DFT results

Crystal  Space group  System  experiment  Theory  Remark  γ_surf [J/m^2]
ordered Mg0.2Zn0.8S  #82  (100)-oriented surface, thickness t = 4.3 Å  -  PBEsol+D3  doubtful: it includes the strain energy of another functional's geometry  1.10
TaW2  #69  (001)-oriented surface, thickness t = 20.3 Å  -  PET-OMat-S (machine-learned potential)  -  3.20
TiMoNH  R3m  (11-20) surface, 7.4 Å film  -  DFT-LDA  doubtful: it includes the strain energy of another functional's geometry  2.85
ordered Ga0.25Al0.75P0.25As0.75  #160  (11-20)-oriented surface, thickness t = 10.0 Å  -  GGA-PBE  -  0.70
LiRbS  #129  (100)-oriented surface, thickness t = 8.7 Å  -  GGA-PBEsol  -  0.41
ZnTe  F-43m  (110) surface, 6.6 Å film  surface energy = 0.56 J/m² ((110) face, fracture energy, fracture experiments)  WC  doubtful: it includes the strain energy of another functional's geometry  0.42
In4K  #139  (100)-oriented surface, thickness t = 7.4 Å  -  r2SCAN+D3(BJ)  doubtful: it includes the strain energy of another functional's geometry  0.61
Bi2LaLi3  #164  (10-10)-oriented surface, thickness t = 16.2 Å  -  LDA (VWN)  doubtful: it includes the strain energy of another functional's geometry  0.96
CMo2N3Ti2  #44  (100)-oriented surface, thickness t = 7.2 Å  -  DFT-LDA  doubtful: it includes the strain energy of another functional's geometry  3.14
TiMoN2  P-3m1  (10-10) surface, 7.4 Å film  -  SevenNet-0 (machine-learned potential)  -  1.23
PdPtSi  #119  (100)-oriented surface, thickness t = 10.1 Å  -  vdW-DF-cx  doubtful: it includes the strain energy of another functional's geometry  1.68
wurtzite aluminium phosphide  #186  (11-20)-oriented surface, thickness t = 5.8 Å  -  DFT-LDA  doubtful: it includes the strain energy of another functional's geometry  1.06
FeNi  P-6m2  (11-20) surface, 6.3 Å film  -  EAM (force field)  -  1.88
B1 lanthanum monoselenide  -  (001)-oriented surface, thickness t = 15.3 Å  -  MACE-MPA-0 (machine-learned potential)  -  0.46
ZrO2  P42/nmc  (100) surface, 7.2 Å film  ZrO2 (tetragonal, P42/nmc): mean surface energy = 0.9 J/m² (powder, nanostructure, surface enthalpy, nanocrystalline, area from XRD crystallite size, oxide melt solution calorimetry)  revPBE  doubtful: it includes the strain energy of another functional's geometry  0.69
rock-salt SrTe  Fm-3m  (110) surface, 11.9 Å film  -  MACE-MPA-0+D3(BJ) (machine-learned potential)  -  0.80
AuLa  #63  (010)-oriented surface, thickness t = 5.7 Å  -  GGA-PBEsol  -  0.79
FMgNZn  #187  (11-20)-oriented surface, thickness t = 7.0 Å  -  GGA-PBEsol  -  0.58
HfTa  #166  (11-20)-oriented surface, thickness t = 9.1 Å  -  r²SCAN  doubtful: it includes the strain energy of another functional's geometry  2.05
Co  Fm-3m  (001) surface, 3.5 Å film  Co (Fm-3m): mean surface energy = 1.95 J/m² (solid at melting point)  GGA-PBEsol  -  2.88
F3ISn2  #63  (110)-oriented surface, thickness t = 8.1 Å  -  GGA-PBEsol  -  0.16
AlCSiTa  #160  (11-20)-oriented surface, thickness t = 4.6 Å  -  PET-OMat-S (machine-learned potential)  -  1.79
α-quartz BeF2  P3121  (0001) surface, 5.2 Å film  -  r²SCAN  -  0.95
Co2RhRu2  #160  (11-20)-oriented surface, thickness t = 5.2 Å  -  GGA-PBEsol  -  2.94